Compound; Space group; Functional; Result
TiFeCoNi; Pmmm; r²SCAN; "3d orbital population per Ti atom (occupied states) 3.0; normalized first moment of the occupied Ti 3d projected density of states about E_F -2.58 eV; 3d orbital population per Fe atom (occupied states) 6.8; normalized first moment of the occupied Fe 3d projected density of states about E_F -2.72 eV; 3d orbital population per Co atom (occupied states) 7.8; normalized first moment of the occupied Co 3d projected density of states about E_F -2.40 eV"
KSn2(PO4)3; R-3c, No. 167; r²SCAN; "3p orbital population per P atom (occupied states) 1.1; occupied P 3p band center relative to the valence band maximum -5.11 eV; 2p orbital population per O atom (occupied states) 5.1; occupied O 2p band center relative to the valence band maximum -2.77 eV"
SrSAt; C2/m, No. 12; r2SCAN+rVV10; "3p orbital population per S atom (occupied states) 4.9; occupied S 3p band center relative to the valence band maximum -2.44 eV; 6p orbital population per At atom (occupied states) 5.7; occupied At 6p band center relative to the valence band maximum -1.07 eV"
Sr2CuWO6; I4/m; r²SCAN; "3d orbital population per Cu atom (occupied states) 9.2; occupied Cu 3d band center relative to the valence band maximum -2.24 eV; 5d orbital population per W atom (occupied states) 3.1; occupied W 5d band center relative to the valence band maximum -5.22 eV; 2p orbital population per O atom (occupied states) 5.1; occupied O 2p band center relative to the valence band maximum -3.19 eV"
CaLaPt8B2; P6/mmm; r²SCAN; "5d orbital population per La atom (occupied states) 2.0; normalized first moment of the occupied La 5d projected density of states about E_F -4.07 eV; 4f orbital population per La atom (occupied states) 0.2; normalized first moment of the occupied La 4f projected density of states about E_F -3.03 eV; 5d orbital population per Pt atom (occupied states) 9.0; normalized first moment of the occupied Pt 5d projected density of states about E_F -3.46 eV"
MgCuZn; P-4m2; r²SCAN; "3d orbital population per Cu atom (occupied states) 9.8; normalized first moment of the occupied Cu 3d projected density of states about E_F -3.16 eV; 3d orbital population per Zn atom (occupied states) 10; normalized first moment of the occupied Zn 3d projected density of states about E_F -7.72 eV"
NiPd2; C2/m, No. 12; r²SCAN; "3d orbital population per Ni atom (occupied states) 8.6; normalized first moment of the occupied Ni 3d projected density of states about E_F -2.37 eV; 4d orbital population per Pd atom (occupied states) 9.3; normalized first moment of the occupied Pd 4d projected density of states about E_F -2.81 eV"
NpNbO4; C2/c; r2SCAN+U; "2p orbital population per O atom (occupied states) 4.8; occupied O 2p band center relative to the valence band maximum -4.91 eV"